Calculated properties

atomic O adsorbed on Al-terminated D023-ZrAl3(110) by rev-vdW-DF2 -> shortest bond from adsorbate O to surface Al 1.79 Å, shortest bond from adsorbate O to surface Zr 2.29 Å
CF2C(O)CHC(CF)O on Al/Cu-terminated θ-CuAl2(101) by rev-vdW-DF2 -> shortest bond from adsorbate O to surface Al 1.79 Å, shortest bond from adsorbate C to surface Al 2.03 Å, shortest bond from adsorbate C to surface Cu 2.05 Å, shortest bond from adsorbate O to surface Cu 2.21 Å, longest O-C bond length within the adsorbate 1.42 Å, longest C-C bond length within the adsorbate 1.45 Å
atomic O on Al–Co-terminated CoAl(110) in the presence of 6.6 preadsorbed O per nm², slab area 0.91 × 10⁻¹⁴ cm² per cell by rev-vdW-DF2 -> shortest bond from adsorbate O to surface Al 1.80 Å, shortest bond from adsorbate O to surface Co 1.93 Å